First-principles data

* B₂CoNb(2 1 0) (Pnma, orthorhombic): DFT (r2SCAN) surface formation energy 2.7 J m-2
* GaHf₆N₃(2 0 1̄) (P2₁/m, monoclinic): DFT (LDA) surface formation energy 1.8 J m-2
* Ba₂Cu₅Pt₅ (Pmmm, orthorhombic): DFT (r2SCAN) magnetic moment 0.0 Bohr magnetons per atom
* Cu4ScAl3(SO4)8 (C2/m), (20-1) surface: DFT (r2SCAN) ionization potential 5.5 eV
* wurtzite InSb (P6₃mc, hexagonal), Alᵢ: a hydrogen-like model (on r2SCAN+rVV10's band mass) (remark: a hydrogen-like estimate) donor level below the CBM 0.00 eV, ionization energy of the deepest defect level, measured from the nearer band edge 0.00 eV
* Cu₂MgSSe₃Si (Cm, monoclinic): NEVPT2 position of the ⁴A_2(⁴F) → ⁴T_1(⁴F) band of Co²⁺ 0.752 eV, E(⁴T_1(P)) of Co²⁺ 2.35 eV
* CuN₂P (I4̄2d, tetragonal): hybrid DFT (HSE06) calculated E_gap 3.3 eV
* In2Se5 (C2/m), As on Se's site: the study of a defect (r2SCAN+rVV10, against HSE06's band edges) formation energy of the defect with the Fermi level at mid-gap, under growth conditions that favour it 0.17 eV
* CsSe₂Tl₃ (C2/m, monoclinic): DFT (r2SCAN) ΔH_f -0.7 eV/atom
* TeSe3O (P1): r2SCAN+rVV10 crystal density 4.94 g/cm^3, energy above the convex hull of competing phases 111 meV/atom, cohesive energy 2.92 eV/atom
* TcTi(1 1 0) (Pm3̄m, cubic): DFT (r2SCAN) surface formation energy 2.6 J m-2
* Ag₄In₃O₃₂SbSe₈(2 0 1̄) (C2/m, monoclinic): DFT (r2SCAN) surface formation energy 0.3 J m-2
* Hf2TcOs (Fm-3m), (211) surface: DFT (r2SCAN) vacuum work function 3.8 eV
* stannite Ag₂S₄SnZn: hybrid DFT (HSE06) calculated E_gap 1.3 eV
* C₂Ge₂La₅ (Pbam, orthorhombic): r2SCAN+rVV10 magnetic moment 0.0 Bohr magnetons per atom
* Bi₂FeO₆ (P321, trigonal): r2SCAN+U crystal density 8.14 g/cm^3, energy above the convex hull of competing phases 42 meV/atom, density of states at the Fermi level 0.19 per eV per atom